## In2ClF (#11)
r²SCAN+rVV10 results
average QTAIM atomic volume of In: 25.6 Å3
average QTAIM atomic volume of Cl: 29.0 Å3
average QTAIM atomic volume of F: 14.3 Å3

## WVMnO6 (#2)
r²SCAN+U results
average QTAIM atomic volume of Mn: 10.0 Å3
average QTAIM atomic volume of V: 6.9 Å3
average QTAIM atomic volume of W: 8.6 Å3
average QTAIM atomic volume of O: 12.6 Å3